DFT results

At the PBE0-D3(BJ) on r2SCAN+rVV10 geometries level, the reaction Si-O + H2O → Si-OH + H-O of one molecule with one Si-O bond in amorphous-phase SiO2 (for one representative 1.63 Å Si–O bond, attacked Si coordinated by 4 O, leaving O by 2 Si, Si–O–Si angle 126°) (remark: barely checked against measurements; a learned potential made the glass; probably about 0.2 eV too low, to judge by coupled cluster on molecules) shows a transition-state energy (relative to the free gas and the empty glass) of 1.41 eV and an activation barrier (from the molecule's lowest state beside the bond) of 1.78 eV.
At the r2SCAN+rVV10 level, the reaction AlMe3 → AlMe2* + Me* (AlMe3 = trimethylaluminium) at a full inhibitor layer of acetic acid (bound by AcOH → C2H3O2* + ½ H2; 7.4 per nm²) on bare W(110) (1.48 nm² cell) (remark: not checked against measurements; from a constrained structure, not a true saddle) shows a transition-state energy (relative to the separated reactants) of 4.40 eV and an activation barrier (from the adsorbed state) of 5.70 eV.
According to optB88-vdW//r2SCAN+rVV10, the reaction [C6H5N]H* + AlEt3 → [C6H5N]AlEt2* + C2H6 (AlEt3 = triethylaluminium) at a full inhibitor layer of aniline (bound by aniline → C6H6N* + ½ H2; 1.9 per nm²) on clean ruthenium (0001) surface (1.57 nm² supercell) (remark: not checked against measurements; a higher saddle may lie on the way) has a transition-state energy (relative to the separated reactants) of -0.69 eV and an activation barrier (from the adsorbed state) of 1.10 eV.
According to rev-vdW-DF2//r2SCAN+rVV10, the reaction [C5H7O2]* + Hf(MeCp)2Me(OMe) → Me* + [C5H7O2]Hf(MeCp)2(OMe)* (Hf(MeCp)2Me(OMe) = methoxo(methyl)bis(methylcyclopentadienyl)hafnium) at a full inhibitor layer of acetylacetone (enol) (bound by Hacac + OH* → C5H7O2* + H2O; 3.3 per nm²) on a-HfO2 (6.7 OH/nm²) (1.19 nm² supercell) (remark: not checked against measurements; an unconfirmed saddle; one patch of a glass that a learned potential made) has a transition-state energy (relative to the separated reactants) of 1.48 eV and an activation barrier (from the adsorbed state) of 2.15 eV.
At the ωB97M-V//r2SCAN+rVV10 level, the reaction [C5H7O2]* + HfI4 → I* + [C5H7O2]HfI3 at a full inhibitor layer of acetylacetone (enol) (bound by Hacac + NH2* → C5H7O2* + NH3; 3.4 per nm²), less one molecule per cell, on a-Si3N4 with an areal density of 4.3 per nm² for NH2 and 4.3 per nm² for NH (1.16 nm² supercell) (remark: not checked against measurements; its edge-sharing tetrahedra may be unusually reactive; one patch of a glass that a learned potential made; the slab has a lower form) shows a transition-state energy (relative to the separated reactants) of 0.18 eV, an activation barrier (from the adsorbed state) of 1.92 eV, a reaction energy (from the separated reactants to the adsorbed products) of -1.45 eV and a reaction energy (from the separated reactants to the separated products) of -0.44 eV.
At the r2SCAN+rVV10 level, the reaction HfCl4 → HfCl3* + Cl* at a full inhibitor layer of benzotriazole (bound by benzotriazole → C6H4N3* + ½ H2; 4.7 per nm²), less one molecule per cell, on clean copper (111) surface (1.48 nm² supercell) (remark: not checked against measurements; the inhibitors move aside, over an unknown barrier) shows a transition-state energy (relative to the separated reactants) of -0.43 eV, an activation barrier (from the adsorbed state) of 1.17 eV, a shift of the transition-state energy by the inhibitor (inhibited less uninhibited surface, each at its best site) of 0.68 eV and a reaction energy (from the separated reactants to the adsorbed products) of -0.40 eV.
At the rev-vdW-DF2//r2SCAN+rVV10 level, the reaction N-H* + RuO4 → N-RuO3(OH)* on NH/TiN(111) (1 ML, adsorbed at the next-layer N sites) (0.93 nm² supercell) (remark: r2SCAN+rVV10 missed its lab check on barriers; a structure isn't fully relaxed) shows a transition-state energy (relative to the separated reactants) of -1.18 eV.
According to r2SCAN+rVV10, the reaction [C6H6N]* + Mo(C6H6)2 → [C6H6N]Mo(C6H6)* + C6H6 at a full inhibitor layer of aniline (bound by aniline + OH* → C6H6N* + H2O; 4.5 per nm²), less one molecule per cell, on amorphous Al2O3 with 7.2 OH per nm² (1.11 nm² cell) (remark: not checked against measurements; a structure isn't fully relaxed; from a constrained structure, not a true saddle; one patch of a glass that a learned potential made; the slab has a lower form; the true top may be higher) has a transition-state energy (relative to the separated reactants) of 1.93 eV.